DFT results

We ran r2SCAN on Si: silicon with 2 Cu and 1 Si added, structure 59c850 and found that its net change in energy since the start is -1.45 eV.